First-principles data

Boltzmann equation in r²SCAN gives triclinic AsCaP2 (P-1) a relative coherence contribution to the lattice thermal conductivity at 300 K (BTE, r2SCAN) of 2.34 % and a mean fractional phonon linewidth at T = 300 K from r²SCAN Boltzmann transport calculations of 1.34 %. Boltzmann equation in r²SCAN predicts that tetragonal BaF6Mg2 (P4/mmm) has a relative coherence contribution to the lattice thermal conductivity at 300 K (BTE, r2SCAN) of 12.00 %, a κph anisotropy ratio (max/min, 300 K, r2SCAN-BTE) of 2.03, a lowest principal lattice thermal conductivity at 300 K from the phonon Boltzmann equation with r2SCAN force constants of 2.23 W/(m K), a mean fractional phonon linewidth at T = 300 K from r²SCAN Boltzmann transport calculations of 5.40 % and a Tr(κL)/3 (r2SCAN, T = 300 K) of 3.76 W/(m K). Boltzmann equation in r²SCAN predicts that chalcopyrite MgSiAs2 (I-42d) has a relative coherence contribution to the lattice thermal conductivity at 300 K (BTE, r2SCAN) of 0.60 %, a κph anisotropy ratio (max/min, 300 K, r2SCAN-BTE) of 1.02, a lowest principal lattice thermal conductivity at 300 K from the phonon Boltzmann equation with r2SCAN force constants of 20.94 W/(m K), a mean fractional phonon linewidth at T = 300 K from r²SCAN Boltzmann transport calculations of 0.53 % and an average lattice thermal conductivity at 300 K from the Boltzmann transport equation with r2SCAN of 21.08 W/(m K). Boltzmann equation in r²SCAN gives Li3MoO4 (Pmmn) a relative coherence contribution to the lattice thermal conductivity at 300 K (BTE, r2SCAN) of 4.34 % and a mean fractional phonon linewidth at T = 300 K from r²SCAN Boltzmann transport calculations of 1.91 %.